DFT results

Within r2SCAN, an O atom (neighbours Ga at 1.88 Å (which has 4 O), Zn at 1.88 Å (3 O), Zn at 2.02 Å (4 O); 3.17 Å from the defect) at an O vacancy (charge +1; the missing O was bonded to 3 In and 1 Zn; nearest metals In at 2.0 Å, Zn at 2.0 Å, In at 2.4 Å, In at 2.8 Å and Zn at 3.7 Å) in non-crystalline In–Ga–Zn oxide with [In]:[Ga]:[Zn] = 1:1:2 (remark: a learned potential made the glass; this form is never the stable one in HSE06) is found to have a net s spin on the atom (in its PAW sphere) of 0.006 electrons and a net p spin on the atom (in its PAW sphere) of 0.051 electrons.